Calculated properties

At the HSE06 level, chalcostibite CuSbS$_{2}$ (ε_[100] = +1.2%, uniaxial) shows a minimum optical phonon frequency ω$_{min}$ at the Γ point (imaginary modes negative) of 34.76 cm-1.

According to r2SCAN, trigonal WTiSi$_{3}$C$_{5}$ in P3m1 (ε_[11-20] = -2.4%, uniaxial) has a minimum optical phonon frequency ω$_{min}$ at the Γ point (imaginary modes negative) of 73.50 cm-1.

According to HSE06, η-AuSn4 in Ccce has a minimum optical phonon frequency ω$_{min}$ at the Γ point (imaginary modes negative) of 33.44 cm-1.

At the PBEsol level, trigonal MgZn$_{5}$S$_{3}$Se$_{3}$ in P3m1 shows a minimum optical phonon frequency ω$_{min}$ at the Γ point (imaginary modes negative) of 32.22 cm-1, an average electronic part of the relative permittivity of 6.353, a κ$_{L}$ perpendicular to c at room temperature of 12.86 W/mK, a κ$_{l}$,avg (300 K, no isotope scattering) of 11.45 W/mK and a mean long-wavelength refractive index of 2.520.

According to rVV10, triclinic BiSb$_{3}$P$_{4}$O$_{4}$ in P1 has a minimum optical phonon frequency ω$_{min}$ at the Γ point (imaginary modes negative) of 39.91 cm-1.

At the GFN1-xTB (tight binding) level, tetragonal ordered Sn$_{0.1}$Si$_{0.9}$ in I-4 shows a minimum optical phonon frequency ω$_{min}$ at the Γ point (imaginary modes negative) of 98.92 cm-1.

At the r2SCAN level, FrK3I4 in Cmmm shows a minimum optical phonon frequency ω$_{min}$ at the Γ point (imaginary modes negative) of 24.44 cm-1, an average electronic part of the relative permittivity of 2.724 and a mean long-wavelength refractive index of 1.651.

At the PBEsol level, trigonal Pd$_{2}$Tl$_{3}$ in P-3m1 (-2.4% (10-10) biaxial strain) shows a minimum optical phonon frequency ω$_{min}$ at the Γ point (imaginary modes negative) of 54.08 cm-1.

According to PBEsol, hexagonal Ni$_{3}$Sn (+0.8% (10-10) biaxial strain) has a minimum optical phonon frequency ω$_{min}$ at the Γ point (imaginary modes negative) of 102.6 cm-1.

At the r2SCAN level, tetragonal Zn$_{2}$Be$_{3}$Te$_{5}$ in I-4m2 shows a minimum optical phonon frequency ω$_{min}$ at the Γ point (imaginary modes negative) of 49.63 cm-1.

At the r2SCAN level, rhombohedral LiFeTi$_{2}$O$_{6}$ in R3 (remark: not the ground state) shows a minimum optical phonon frequency ω$_{min}$ at the Γ point (imaginary modes negative) of 208.5 cm-1.

According to MACE-MPA-0+D3(BJ) (machine-learned potential), LiThNSe in R-3m (+4.5% shear strain between [11-20] and [1-100]) has a minimum optical phonon frequency ω$_{min}$ at the Γ point (imaginary modes negative) of 81.55 cm-1.

According to PBEsol, CaZr2Ir2 in I4/mmm (+1.5% biaxial strain in the (001) plane) has a minimum optical phonon frequency ω$_{min}$ at the Γ point (imaginary modes negative) of 97.56 cm-1.

At the MACE-MPA-0 (machine-learned potential) level, tetragonal HfZrTi$_{2}$As$_{2}$ in I4mm shows a minimum optical phonon frequency ω$_{min}$ at the Γ point (imaginary modes negative) of 96.29 cm-1.

According to r2SCAN+D3(BJ), orthorhombic K$_{2}$MgH$_{3}$F in Immm (-1% (001) biaxial strain) has a minimum optical phonon frequency ω$_{min}$ at the Γ point (imaginary modes negative) of 118.5 cm-1, an average electronic part of the relative permittivity of 2.644 and a mean long-wavelength refractive index of 1.626.

According to r2SCAN, Sr4CdCuP2As2 in Pm has a minimum optical phonon frequency ω$_{min}$ at the Γ point (imaginary modes negative) of 48.40 cm-1.